Calculated properties

Compound & Space group & Functional & Remark & InAl4As4Sb–GaAl4As4Sb mixing energy (R3m endmembers as reference) [meV/atom] \\
\hline
InGaAl8As8Sb2 & No. 6 & CAM-B3LYP & doubtful: it includes the strain energy of another functional's geometry & -0.943 \\